Calculated properties

## C₁₅H₈ClN₂O₃Re (C2/m, no. 12)
r2SCAN+rVV10 results
H–C nearest-neighbor distance: 1.08 angstrom
C–O nearest-neighbor distance: 1.16 angstrom
N–C nearest-neighbor distance: 1.33 angstrom
d_NN(C–C): 1.36 angstrom
Re–C nearest-neighbor distance: 1.89 angstrom
Re–Cl nearest-neighbor distance: 2.49 angstrom